formula  symmetry  method  lowest optical phonon at the zone centre (negative if imaginary) [cm⁻¹]
Zr3Te2S  R32  r²SCAN  116.9